optB88-vdW//rev-vdW-DF2 gives CH3OH* → CH2OH* + H* on ethylbenzene-precovered Mo(321) (1.2 molecules/nm²) (1.67 nm² cell, PhEt: ethylbenzene) (remark: the same calculation in rev-vdW-DF2 missed its lab check on clean surfaces' barriers; the clean surface's cell may differ in width) an energy of the transition state less that on the clean surface, both relative to the gas of 0.06 eV. PBE0-D3(BJ)/SMD//B3LYP-D4 gives aqueous Ge-Si scission with F⁻ as the etching species (Ge(SiH3)(OH)F-SiH3 cluster for SiGe) (associative pathway, 3 additional explicit waters, etchant concentration 1 mol/L) (remark: this method missed its lab check) a Gibbs energy of the reactant complex relative to the separated reactants (25 °C) of 22.6 kJ/mol, a Gibbs energy of the first intermediate relative to the separated reactants (adduct, 25 °C) of 20.5 kJ/mol, a Gibbs energy of the second transition state relative to the separated reactants (Ge-O forms and Ge-Si breaks, 25 °C) of 134.6 kJ/mol, a Gibbs energy of the second intermediate relative to the separated reactants (with the bond broken and a new group on the center, 25 °C) of 127.4 kJ/mol, a Gibbs energy of the third transition state relative to the separated reactants (H transfer, 25 °C) of 126.7 kJ/mol and a Gibbs energy of the product complex relative to the separated reactants (25 °C) of -1.7 kJ/mol. binary-encounter-Bethe (BEB) theory on G0W0 levels//ωB97X-D3(BJ) gives gaseous SiEtF (name: ethylfluorosilicon) (remark: not checked against measurements) a total electron-impact ionization cross section at 10 eV of 0.200 Å², a total electron-impact ionization cross section at 12 eV of 0.599 Å², a total electron-impact ionization cross section at 15 eV of 1.51 Å², a total electron-impact ionization cross section at 20 eV of 3.71 Å², a total electron-impact ionization cross section at 30 eV of 7.00 Å² and a total electron-impact ionization cross section at 50 eV of 9.66 Å². r²SCAN+rVV10 gives the reaction NH3 → NH2* + H* (dissociative adsorption) on (0001)-oriented SiO2 in the α-quartz phase with an uncovered, siloxane-bridged surface (in-plane supercell area of 1.44 nm²) (remark: this method missed its lab check on barriers; another bond may react more easily; may be largely strain; the saddle may be that of another motion) an activation barrier (from the adsorbed state) of 2.27 eV, a transition-state energy (relative to the separated reactants) of 2.06 eV, a reverse barrier of 0.39 eV and an overall barrier (largest rise from any state to a later one) of 2.27 eV. r²SCAN on r²SCAN+rVV10 geometries gives the reaction W-O + HF → W-F + H-O of one molecule with one W-O bond in a-WO3 (3-bond average, typical sites) (remark: the same calculation in r2SCAN+rVV10 missed its lab check on reaction energies; a learned potential made the glass; its cells are open ones, with large voids; the search is unsure in glasses with a metal; at some sites the attacked bond doesn't fully break) a reaction energy (from the free gas and the empty glass, negative if favourable) of 0.01 eV. HSE06 predicts that an N vacancy with added 2 H near the interface of Si2N2O on Si(001) (0.2 Å into the Si from interface 1) (remark: one site in one model; this method missed its lab check) has a transition level above valence band of Si (0/-1) of 0.99 eV. r2SCAN gives the Si_Al + O_i defect complex in Al1 Ru1 (space group Pm-3m, #221) (CsCl-structured host, 108-site supercell, separation 4.46 Å, disjoint first-neighbour shells, local environment of O: 2 Al, 2 Ru) (remark: not checked against measurements) a binding energy (positive if they attract) of 0.001 eV. r²SCAN on r²SCAN+rVV10 geometries gives a C atom (in a molecule with no bond to the surface; bonded to 3 H and C; one of 2 alike) of intact adsorbed AlMe2(OiPr) on ruthenium (0001) bearing a complete H adlayer in the fcc positions (surface coverage 0.99 nm⁻²) (remark: at best metastable, as a reacted form is lower) a Bader charge of C (ground state) of 0.00 e, a Bader charge of C (with the core hole, counting its charge) of -1.11 e, an adsorbate's gain of Bader electrons with the core hole (which overstates the charge transfer) of 0.23 and a range of the initial-state C 1s shifts over the like atoms (highest less lowest) of 0.11 eV. r2SCAN gives an O atom (bonded to 1 In, 1 Ga and 1 Zn; 1.76 Å from the defect) at interstitial H (charge +1; as a hydroxyl; nearest metals Ga at 2.3 Å, In at 2.5 Å, Zn at 2.5 Å, In at 2.8 Å and In at 3.4 Å) in amorphous InGaZnO4 (remark: not checked against measurements; a learned potential made the glass; includes a lasting rearrangement of the glass; without the cell's charged background, about 0.2 eV higher per unit of positive charge; with the core hole its sign may differ) an initial-state O 1s binding-energy shift (relative to its element's mean in the defect-free film) of -0.17 eV and an initial-state O 1s binding-energy shift (relative to the same atom without the defect) of -0.02 eV. r2SCAN predicts that a Ga_Ti center in Ru1 Ti1 (space group Pm-3m, #221) (rich limits from the elemental reference phases or the onset of spontaneous vacancy formation, neglecting secondary compound phases) (remark: not checked against measurements) has a solution energy (Ru-rich, Ga from bulk Ga) of -1.46 eV and a solution energy (Ti-rich, Ga from bulk Ga) of 0.24 eV. r2SCAN predicts that an O atom (bonded to 2 Ga and 2 Zn; to 1 Ga and 2 Zn without the defect; 2.94 Å from the defect) at interstitial H (charge -1; as a hydroxyl; nearest metals Ga at 2.4 Å, Ga at 2.5 Å, Zn at 2.8 Å, Ga at 2.8 Å and Zn at 3.3 Å) in amorphous ternary oxide containing gallium and zinc in a mole ratio of 1 to 2 (remark: not checked against measurements; a learned potential made the glass; it may ionize in a larger cell; metals trap two of the electrons, and in HSE06 such forms are almost never as stable as charge +1; includes a lasting rearrangement of the glass; without the cell's charged background, about 0.2 eV higher per unit of positive charge; with the core hole its sign may differ) has an initial-state O 1s binding-energy shift (relative to its element's mean in the defect-free film) of 0.11 eV and an initial-state O 1s binding-energy shift (relative to the same atom without the defect) of 0.63 eV. CCSD(T)//ωB97X-D3(BJ) gives the gas-phase dissociative electron attachment e⁻ + HfCl2(OMe)2 → HfCl2(OMe) + OCH3⁻ (remark: not checked against measurements) a thermochemical threshold energy at 0 K of 3.80 eV. r²SCAN+rVV10 gives the reaction Si-O + H2S → Si-SH + H-O of one molecule with one Si-O bond in amorphous phosphosilicate with a 1:8 phosphorus-to-silicon atom ratio (represented by Si32P4O74) (representative scissile bond of 1.62 Å, attacked Si center 4-fold coordinated by O, departing O 2-fold by Si with a bond angle of 148°) (remark: this method missed its lab check on reaction energies; the glass is a bond-switching model) a free energy of reaction (each gas at 1 bar, 25 °C) of 2.01 eV, a free energy of reaction (each gas at 1 bar, 400 °C) of 2.64 eV and a free energy of reaction (each gas at 1 bar, 900 °C) of 3.44 eV. HSE06-D3(BJ)//r²SCAN+rVV10 predicts that the ligand transfer F* + Si(CH3)3(NMe2) → NMe2* + SiF(CH3)3, which hands NMe2 to a top Al atom (originally bonded to 2 O and 2 F) on amorphous Al2O3 with 7.2 F/nm² (surface area of 1.11 nm² per cell) (remark: not checked against measurements; one patch of a glass that a learned potential made; the surface is metastable, as it has a lower form) has an adsorption energy before reaction (negative if bound) of -1.26 eV, a reaction energy (from the separated reactants to the separated products) of -0.15 eV, a reaction energy (from the separated reactants to the adsorbed products, before desorption) of -0.54 eV and a desorption energy of the gaseous product of 0.39 eV. r²SCAN with a full core hole gives an O atom (neighbours Ga at 1.85 Å (which has 5 O), In at 2.08 Å (6 O), In at 2.15 Å (6 O)) in non-crystalline In–Ga–Zn oxide with [In]:[Ga]:[Zn] = 3:2:1 (pristine, quenched model 7, 1 eV broadening, energies calibrated against the measured ZnO peak) (remark: not checked against measurements; a learned potential made the glass) a peak cross-section of the O K-edge absorption (1st of 3 peaks) of 0.97 Mb, a peak cross-section of the O K-edge absorption (2nd of 3 peaks) of 0.90 Mb and a peak cross-section of the O K-edge absorption (3rd of 3 peaks) of 0.38 Mb. r²SCAN ΔSCF on r²SCAN+rVV10 geometries predicts that a surface Ga atom (bonded to H and 3 As; 0.1 Å below the adsorbate-free surface's top heavy atom) beside the adsorbed product of the step H2 → H* + H* (H2 dissociates at a bond to H) on bare (110) face of GaAs (surface coverage 0.74 nm⁻²) (remark: its lab check passed, but had no case like this; its calibration, in a metal, may not carry over; the product may have lower forms) has a core-level Ga 2p3/2 binding energy (from the vacuum level of the adsorbate-free surface, calibrated to one measured line) of 1121.60 eV. HSE06 on r²SCAN geometries predicts that a Zn atom (bonded to 4 O; 3.72 Å from the defect) at an O vacancy holding two H (charge +2; as one H on metal and a hydroxyl; the missing O was bonded to 1 In, 1 Ga and 1 Zn; nearest metals Zn at 1.9 Å, Ga at 2.1 Å, In at 2.9 Å, Ga at 3.3 Å and Ga at 3.3 Å) in non-crystalline In–Ga–Zn oxide with [In]:[Ga]:[Zn] = 1:2:1 (remark: such values missed their lab check; a learned potential made the glass) has a quadrupole coupling C_Q of ⁶⁷Zn of 44.2 MHz. r²SCAN ΔSCF on r²SCAN+rVV10 geometries predicts that a C atom (bonded to 2 H, C and S) of intact adsorbed HexSH on hydroxylated monoclinic ZrO2(-111) surface (4.5 bridging OH/nm²) (surface coverage 0.75 nm⁻²) (remark: its lab check passed, but had no case like this; at best metastable, as a reacted form is lower) has a core-level C 1s binding energy (from the vacuum level of the adsorbate-free surface, calibrated to one measured line) of 290.30 eV. RPBE//rev-vdW-DF2 gives bond cleavage in SiHCl3* yielding SiCl3* and H* on the Co/Si-terminated (100) facet of CoSi decorated with Si adatoms at 13.7 nm⁻² (in-plane cell area 1.17 nm²) (remark: it binds differently on the clean surface; the clean surface's value is doubtful) an energy of the transition state less that on the clean surface, both relative to the gas of 1.21 eV. r²SCAN+rVV10 predicts that (Mg, Nb):ZrO2, antipolar orthorhombic Pbca, Mg/(all cations) = 3.12%, Nb/(all cations) = 6.25% (σ = 0, single SQS configuration, Zr29Nb2MgO64) (remark: not checked against measurements) has an energy relative to the polar Pca21 phase of -12.8 meV per formula unit. r²SCAN on r²SCAN+rVV10 geometries gives an N atom (bonded to 2 N, and to W of the surface) of intact adsorbed benzotriazole on bare W(110) slab (surface coverage 0.88 nm⁻²) a Bader charge of N (ground state) of -0.40 e, a Bader charge of N (with the core hole, counting its charge) of -0.51 e and an adsorbate's gain of Bader electrons with the core hole (which overstates the charge transfer) of 0.82. B3LYP-D4/C-PCM gives the second transition state in the aqueous cleavage of the Zr-O bond of Zr(OH)3-OZr(OH)3 (a cluster model of ZrO2) by F⁻ (4 further explicit waters, etchant at 1 mol/L, a path on which the metal first binds the new group; at this point: Zr-O breaks) a Zr-O distance (bond to the leaving group) of 2.972 Å and a magnitude of the imaginary frequency of 58 cm-1. HSE06 on r²SCAN geometries predicts that an O atom (bonded to 4 In; 3.15 Å from the defect) at an O vacancy (charge +2; the missing O was bonded to 4 In; nearest metals In at 2.1 Å, In at 2.3 Å, In at 2.6 Å, In at 2.7 Å and In at 3.3 Å) in amorphous In2O3 (remark: such values missed their lab check; a learned potential made the glass) has a quadrupole coupling C_Q of ¹⁷O of 2.24 MHz. HISS gives V_O in a-In-Sc-O (In:Sc = 5:1) (EF at the CBM, referenced to ½O2) (remark: a learned potential made the glass; not checked against measurements) a standard deviation over sites of the formation energy (charge +2) of 0.76 eV. ωB97M-V//r²SCAN+rVV10 gives the ligand transfer F* + BCl3 → Cl* + BFCl2, which hands Cl to a top Ga atom (originally bonded to 5 F; already with 1 Cl in place of as many F) on (01-12) GaF3 at the fivefold site (surface area of 2.01 nm² per cell) (remark: not checked against measurements) an adsorption energy before reaction (negative if bound) of -1.18 eV. CCSD(T)//ωB97X-D3(BJ) predicts that gas-phase negative ion formation via e⁻ + MgH(NiPr2) → Mg(NiPr2)⁻ + H (remark: not checked against measurements) has a thermochemical threshold energy at 0 K of 1.98 eV. rev-vdW-DF2 gives the decomposition of SiH3N(CH3)2* to SiH2N(CH3)2* + H* over Ni/Si-terminated NiSi(111) in the presence of coadsorbed PF3 (2.6 nm⁻²) (in-plane cell area 1.16 nm²) (remark: this method missed its lab check on clean surfaces' barriers; the layer rearranges into a higher form than its reference, and a lower one may exist; an adsorbed state may be short-lived; the saddle has no imaginary mode on a rigid slab) an activation barrier from the adsorbed reactant of 0.44 eV. HSE06 gives C on O's site with added H near the interface of amorphous SiO2 on β-Ga2O3(-201) (site 3.2 Å deep in the β-Ga2O3 layer from interface 1) (remark: one site in one model; this method missed its lab check) an isotropic C-13 hyperfine coupling of the atom with the most spin (charge state +2) of 42.6 MHz. r²SCAN+rVV10 gives the band of the antisymmetric Si-N stretch of N bonded to three Si (mixed with the skeletal bend at Si bonded to four N and Si; one mode per cell) at the reacting site after the step N-H* + SiMe3(NMe2) → N-SiMe3* + HNMe2 on NH2/NH-terminated amorphous Si3N4 (4.3 NH2/nm², 4.3 NH/nm²) (in-plane cell area of 1.2 nm²) (remark: such values missed their lab check in r2SCAN+rVV10; one small patch, and a learned potential made the glass; the product may have lower forms) a harmonic wavenumber of 1092 cm-1 and a harmonic wavenumber with D in place of H of 1092 cm-1. r²SCAN+rVV10 gives GaN in the flat-layer P6_3/mmc-type hexagonal structure (planarity imposed), with Mg on 4.17% and Sn on 4.17% of cation sites (σ = 0, single SQS configuration, Ga44Mg2Sn2N48) (remark: not checked against measurements) a lattice constant a of 3.326 Å and a lattice constant c of 4.699 Å. HSE06 + one-dimensional multiphonon theory gives a Vac_Al center in Al1 As1 (net spin moment: 2 μB for charge +1, 3 μB for charge 0, metastable defect configuration for charge +1) (remark: the same atoms are lower as another defect; may be a broken-symmetry spin state; the spin is unsure; such values missed their lab check badly, and real capture can be far faster) a direct multiphonon capture cross-section at 300 K (hole capture at charge 0) of 2.6e-15 cm², a direct multiphonon capture cross-section at 150 K (hole capture at charge 0) of 1.6e-15 cm², a direct multiphonon capture cross-section at 450 K (hole capture at charge 0) of 2.8e-15 cm², a direct multiphonon capture coefficient at 300 K (hole capture at charge 0) of 3.1e-08 cm³/s and an activation energy of the capture cross-section near 300 K (hole capture at charge 0) of 0.01 eV. r²SCAN ΔSCF on HSE06 geometries gives an O atom (bonded to 1 P at 1.61 Å and 1 Si at 1.64 Å with an angle of 140°; bonded to the added P; 0.8 Å into the amorphous SiO2 from the interface) at a Ge dangling bond (backed by two Ge and one O) with P in place of the Ge (charge 0; 0.6 Å into the Ge from the interface) in a stack of Ge(001)–SiO2 interface (remark: atoms' shifts narrowly missed their lab check; one small model of the interface) a core-level O 1s binding-energy shift (relative to the mean line inside the amorphous SiO2 without the defect) of -0.40 eV.